Calculations on Pd3Ge2O5 (P321) with DFT (r2SCAN) yield a largest local moment of 0.27 μB, a μ0M of 0.00 T and an absolute value of the spin polarization at EF of 0.00 %.
Calculations on Heusler Pd2MnAl with DFT (r2SCAN) (remark: the magnetic order is undecided) yield a largest local moment of 4.07 μB, a μ0M of 0.88 T, an absolute value of the spin polarization at EF of 19 % and an energy advantage of parallel spin alignment over the best alternative arrangement of 0.0 meV per magnetic atom. In the lab, Pd2MnAl (phase not stated) shows an ordered moment of 4.4 μB (for Mn, disordered, neutron diffraction).
With DFT (r2SCAN), we obtain for Sr6Nb4O15 (P-1) (remark: the magnetic order is undecided) a largest local moment of 0.28 μB, a μ0M of 0.07 T, an absolute value of the spin polarization at EF of 46 % and an energy advantage of parallel spin alignment over the best alternative arrangement of 2.2 meV per magnetic atom.
Calculations on AlTiSe3 (P212121) with r2SCAN+U+rVV10 (remark: the magnetic order is undecided) yield a largest local moment of 0.83 μB, a μ0M of 0.00 T and an energy advantage of parallel spin alignment over the best alternative arrangement of -2 meV per magnetic atom.
Calculations on SrCr2O4 (Pnma) with r2SCAN+U yield a largest local moment of 2.46 μB, a μ0M of 0.00 T and an energy advantage of parallel spin alignment over the best alternative arrangement of -6 meV per magnetic atom.
Calculations on KCrTe2 (Fd-3m) with r2SCAN+rVV10 yield a largest local moment of 3.37 μB, a μ0M of 0.31 T and an energy advantage of parallel spin alignment over the best alternative arrangement of 36 meV per magnetic atom.
With DFT (r2SCAN), we obtain for Nb2VN3 (P63/mmc) a largest local moment of 1.43 μB, a μ0M of 0.00 T, an absolute value of the spin polarization at EF of 0.00 % and an energy advantage of parallel spin alignment over the best alternative arrangement of -93 meV per magnetic atom.
Calculations on AlVSiBO6 (P21/c) with r2SCAN+U yield a largest local moment of 2.26 μB, a μ0M of 0.00 T and an energy advantage of parallel spin alignment over the best alternative arrangement of -7 meV per magnetic atom.
Calculations on MnB4O7 (Pmn21) with r2SCAN+U yield a largest local moment of 4.21 μB, a μ0M of 0.00 T and an energy advantage of parallel spin alignment over the best alternative arrangement of -1 meV per magnetic atom.
With DFT (r2SCAN), we obtain for Sr2FeGaAsO3 (P4/nmm) a largest local moment of 2.86 μB, a μ0M of 0.00 T, an absolute value of the spin polarization at EF of 0.00 % and an energy advantage of parallel spin alignment over the best alternative arrangement of -243 meV per magnetic atom.
Calculations on Ca2Ru2O7 (Ima2) with DFT (r2SCAN) yield a largest local moment of 1.49 μB, a μ0M of 0.00 T and an energy advantage of parallel spin alignment over the best alternative arrangement of -125 meV per magnetic atom.
Calculations on BiIn2Te4 (I4/m) with r2SCAN+rVV10 yield a largest local moment of 0.43 μB, a μ0M of 0.00 T and an energy advantage of parallel spin alignment over the best alternative arrangement of -5 meV per magnetic atom.
Calculations on HfCo2Bi (P3) with r2SCAN+rVV10 (remark: the magnetic order is undecided) yield a largest local moment of 1.95 μB, a μ0M of 0.32 T, an absolute value of the spin polarization at EF of 61 % and an energy advantage of parallel spin alignment over the best alternative arrangement of 0.0 meV per magnetic atom.
Calculations on ReCo2Ir (Cmcm) with DFT (r2SCAN) yield a largest local moment of 1.36 μB, a μ0M of 0.00 T, an absolute value of the spin polarization at EF of 0.00 % and an energy advantage of parallel spin alignment over the best alternative arrangement of -11 meV per magnetic atom.
With DFT (r2SCAN), we obtain for Na3Sr5Nb4V4O24 (C2) a largest local moment of 0.89 μB, a μ0M of 0.12 T, an absolute value of the spin polarization at EF of 100 % and an energy advantage of parallel spin alignment over the best alternative arrangement of 10.3 meV per magnetic atom.
Calculations on Cu5O4F (P21/m) with r2SCAN+rVV10 yield a largest local moment of 0.61 μB, a μ0M of 0.00 T, an absolute value of the spin polarization at EF of 0.00 % and an energy advantage of parallel spin alignment over the best alternative arrangement of -36 meV per magnetic atom.
Calculations on Co4Ni (R-3m) with DFT (r2SCAN) yield a largest local moment of 1.93 μB, a μ0M of 1.73 T, an absolute value of the spin polarization at EF of 47 % and an energy advantage of parallel spin alignment over the best alternative arrangement of 60 meV per magnetic atom. As measured, Ni0.2Co0.8 (alloy, hcp, P63/mmc) has a saturation magnetisation of 1.635 T.
Calculations on Ca2MoO4 (Pbam) with DFT (r2SCAN) yield a largest local moment of 1.08 μB, a μ0M of 0.26 T and an energy advantage of parallel spin alignment over the best alternative arrangement of 3.5 meV per magnetic atom.
With r2SCAN+U, we obtain for NaMn3V4O12 (Im-3) a largest local moment of 3.62 μB, a μ0M of 1.05 T, an absolute value of the spin polarization at EF of 100 % and an energy advantage of parallel spin alignment over the best alternative arrangement of 28 meV per magnetic atom.
With r2SCAN+U, we obtain for CuCd3O4 (Pmma) a largest local moment of 0.63 μB, a μ0M of 0.00 T and an energy advantage of parallel spin alignment over the best alternative arrangement of -7 meV per magnetic atom.
With DFT (r2SCAN), we obtain for BaIr2O5 (Cmcm) a largest local moment of 0.52 μB, a μ0M of 0.00 T and an absolute value of the spin polarization at EF of 35 %.
Calculations on MgCrN2 (R-3m) with DFT-PBEsol yield a largest local moment of 1.26 μB, a μ0M of 0.00 T, an absolute value of the spin polarization at EF of 0.00 % and an energy advantage of parallel spin alignment over the best alternative arrangement of -56 meV per magnetic atom.
Calculations on HoCdMnScO6 (P-1) with r2SCAN+U (remark: 4f moments left out) yield a largest local moment of 2.60 μB and an energy advantage of parallel spin alignment over the best alternative arrangement of -4 meV per magnetic atom.
With r2SCAN+U, we obtain for Na2CrMoO4 (P2/m) a largest local moment of 2.47 μB, a μ0M of 0.00 T and an energy advantage of parallel spin alignment over the best alternative arrangement of -86 meV per magnetic atom.
Calculations on Cu4IrO4 (Fmmm) with DFT (r2SCAN) yield a largest local moment of 0.57 μB, a μ0M of 0.00 T and an absolute value of the spin polarization at EF of 0.00 %.
Calculations on GeRuO4 (P21212) with DFT (r2SCAN) yield a largest local moment of 1.03 μB, a μ0M of 0.00 T and an energy advantage of parallel spin alignment over the best alternative arrangement of -8 meV per magnetic atom.
Calculations on SrCu3O4 (Pm-3n) with r2SCAN+U yield a largest local moment of 0.58 μB, a μ0M of 0.00 T and an energy advantage of parallel spin alignment over the best alternative arrangement of -69 meV per magnetic atom.
Calculations on Ni3CoMnGeO8 (R3m) with r2SCAN+U yield a largest local moment of 2.70 μB, a μ0M of 0.00 T and an energy advantage of parallel spin alignment over the best alternative arrangement of -40.1 meV per magnetic atom.
Calculations on ZrRuF8 (P2/m) with r2SCAN+rVV10 (remark: the magnetic order is undecided) yield a largest local moment of 1.06 μB, a μ0M of 0.18 T and an energy advantage of parallel spin alignment over the best alternative arrangement of -1 meV per magnetic atom.
Calculations on GaCrGeS5 (Cmc21) with r2SCAN+rVV10 yield a largest local moment of 2.78 μB, a μ0M of 0.00 T and an energy advantage of parallel spin alignment over the best alternative arrangement of -1 meV per magnetic atom.
With r2SCAN+U+rVV10, we obtain for FeSnO(BO3) (Pnma) a largest local moment of 3.97 μB, a μ0M of 0.00 T and an energy advantage of parallel spin alignment over the best alternative arrangement of -26 meV per magnetic atom.
With r2SCAN+rVV10, we obtain for Zn2MnWS6 (P1) (remark: the magnetic order is undecided) a largest local moment of 3.47 μB, a μ0M of 0.10 T, an absolute value of the spin polarization at EF of 67 % and an energy advantage of parallel spin alignment over the best alternative arrangement of -6 meV per magnetic atom.